First-principles data

| Compound | Case | Theory | Remark | Density [g/cm³] | Effective polar phonon frequency [cm-1] |
|---|---|---|---|---|---|
| orthorhombic Pca2_1 Hf0.5Zr0.5O2 with Al and Ga on 6.25% and 6.25% of the cation sites and compensating V_O on 3.12% of the O sites | stress-free, one quasi-random Hf14Zr14Al2Ga2O62 cell | r2SCAN+rVV10 | the polar phase is strongly distorted | 7.755 | 291 |